An oxygen–yttrium divacancy (V_O–V_Y) in bixbyite Y₂O₃ (charge -2, spin 1/2, on the Y site with 6 O at a mean 2.28 Å, about C1 symmetry, nucleus: Y with 5 O at 2.11 to 2.34 Å, 3.7 Å from the atom with the most spin) was studied in HSE06 hybrid DFT (remark: hardly checked against measurements for such a metal; the orbital term is left out, and may be large; the isotropic part lacks core polarization), where its smallest-magnitude principal value of the ⁸⁹Y hyperfine tensor equals -27.5 MHz, its intermediate-magnitude principal component of A(⁸⁹Y) equals -27.8 MHz and its ⁸⁹Y hyperfine A-tensor eigenvalue of largest magnitude equals -38.8 MHz.